First-principles data

## a-InGaZnO (In:Ga:Zn = 4:2:3), O atom (bonded to 2 In and 1 Ga; to 3 In and 1 Ga without the defect; 3.75 Å from the defect) at interstitial H (charge -1; as a hydroxyl; nearest metals Zn at 2.4 Å, Ga at 2.5 Å, Zn at 3.0 Å, In at 3.2 Å and Ga at 3.3 Å)
HSE06 on r2SCAN geometries results
remark: such values missed their lab check; a learned potential made the glass; it may ionize in a larger cell; metals trap two of the electrons, and in HSE06 such forms are almost never as stable as charge +1; includes a lasting rearrangement of the glass
quadrupole coupling C_Q of ¹⁷O: 5.25 MHz